r2SCAN ΔSCF on r2SCAN+rVV10 geometries gives an I atom (bonded to Si) of intact adsorbed SiI4 on adsorbate-free (111) surface of CoSi$_{2}$ with Si/Co/Si as its top three atomic layers (at a coverage of 0.91/nm²) (remark: not checked against measurements; at best metastable, as a reacted form is lower; a charge-transfer final state, so the main line may lie higher) a core-level I 3d5/2 binding-energy shift (relative to I bonded to Si in gaseous SiI4, after adding the adsorbate-free surface's work function) of -1.77 eV and a final-state (screening) part of the I 3d5/2 shift (relative to I bonded to Si in gaseous SiI4, after adding the adsorbate-free surface's work function) of -2.31 eV.

HSE06 ΔSCF on r2SCAN+rVV10 geometries gives an I atom (in I3Ti; bonded to Ti) of reacted TiI4 (split into I3Ti (on Hf and O) and I (on Hf)) on clean m-HfO$_{2}$(-111) (at a coverage of 0.76/nm²) (remark: not checked against measurements; other products may be lower) a core-level I 3d5/2 binding-energy shift (relative to I bonded to Ti in gaseous titanium tetraiodide) of -2.00 eV.